DFT results

| Crystal | Space group | Method | Average volume per atom [Å³/atom] |
|---|---|---|---|
| Sc2TiMnSi2 | P-4m2 | PET-OMat-S (machine-learned potential) | 16.8 |
| RbCaVI4Cl2 | C2 | r²SCAN | 39.8 |